First-principles data

Calculations on an O atom (bonded to 2 In, 1 Ga and 1 Zn; 3.06 Å from the defect) at an O vacancy (charge +2; the missing O was bonded to 1 In, 1 Ga and 2 Zn; nearest metals Zn at 2.1 Å, Zn at 2.1 Å, In at 2.4 Å, Ga at 2.6 Å and In at 3.0 Å) in amorphous multicomponent oxide with In, Ga and Zn cations in a mole ratio of 2:1:3 with r2SCAN (remark: such values missed their lab check; a learned potential made the glass) yield a ¹⁷O C_Q of 2.99 MHz and a quadrupole asymmetry parameter η of 0.28.
Calculations on an O atom (bonded to 2 In, 1 Ga and 1 Zn; 3.41 Å from the defect) at interstitial H (charge -1; as H on metal; nearest metals Zn at 1.7 Å, In at 1.9 Å, Zn at 2.7 Å, In at 2.9 Å and Ga at 3.3 Å) in InGaZnO4 with an amorphous structure with LAK on r²SCAN geometries (remark: such values missed their lab check; a learned potential made the glass; usually not the lowest form at this charge; includes a lasting rearrangement of the glass) yield a ¹⁷O C_Q of 1.27 MHz.
With HSE06 on r²SCAN geometries, we obtain for an O atom (bonded to 2 In and 1 Ga; 2.76 Å from the defect) at interstitial H (charge -1; as H on metal; nearest metals In at 1.9 Å, In at 2.0 Å, In at 3.2 Å, In at 3.4 Å and In at 3.5 Å) in a-InGaO (In:Ga = 3:1) (remark: such values missed their lab check; a learned potential made the glass; usually not the lowest form at this charge) a ¹⁷O C_Q of 6.34 MHz.
Calculations on an O atom (bonded to 1 In and 2 Ga; to 2 In and 2 Ga without the defect; 2.81 Å from the defect) at an O vacancy holding one H (charge +1; as H on metal; the missing O was bonded to 2 In and 1 Ga; nearest metals Ga at 1.7 Å, In at 2.1 Å, In at 2.8 Å, Ga at 3.1 Å and Ga at 3.2 Å) in a-InGaO (In:Ga = 1:1) with HSE06 on r²SCAN geometries (remark: such values missed their lab check; a learned potential made the glass) yield a ¹⁷O C_Q of 5.12 MHz.